Sn$_2$ZrS$_5$Se (#156), -1.6% biaxial strain in the (0001) plane | sX-LDA | volume 22.3 Å³/atom
MoNb$_2$Ta$_4$ (#65) | PET-OMat-S (machine-learned potential) | shear modulus (Hill average) 68.22 GPa | Young's modulus (Hill average) 183.7 GPa | highest zone-centre vibration of the computed cell 345.9 cm⁻¹ | energy of mixing from Ta4Nb3 and Ta4Mo3 in the P6/mmm structure -16.34 meV/atom | Poisson's ratio (Hill average) 0.346 | longitudinal speed of sound in a polycrystal 4.728 km/s
B19 MoIr (Pmma) | vdW-DF2 | lowest optical phonon at the zone centre (negative if imaginary) 83.53 cm⁻¹
Cu$_4$AuSb (#216) | LDA | density of states within about 0.2 eV of the Fermi level 0.222 states/eV per atom